Computed values

| Crystal | Case | Functional | Remark | ⁶⁷Zn quadrupole coupling constant (C_Q) [MHz] |
|---|---|---|---|---|
| amorphous oxide of Ga and Zn in the atomic ratio 1:5 | Zn atom (bonded to 3 O; to 4 O without the defect; 3.06 Å from the defect) at an O vacancy holding two H (charge 0; as two H on metals; the missing O was bonded to 2 Ga and 1 Zn; nearest metals Ga at 1.8 Å, Zn at 2.0 Å, Ga at 2.8 Å, Zn at 3.2 Å and Zn at 3.3 Å) | LAK on r2SCAN geometries | such values missed their lab check; a learned potential made the glass; includes a lasting rearrangement of the glass | 50.8 |